Simulation summary

MoY$_2$Ba$_3$O$_9$ (No. 71) by r²SCAN → mean Bader charge on barium atoms 1.59 e, mean Bader charge on yttrium atoms 2.18 e, mean Bader charge on molybdenum atoms 2.88 e, mean Bader charge on oxygen atoms -1.34 e
MgInGa2 (Pmmn) by r²SCAN → mean Bader charge on magnesium atoms 1.51 e, mean Bader charge on indium atoms 0.04 e, mean Bader charge on gallium atoms -0.77 e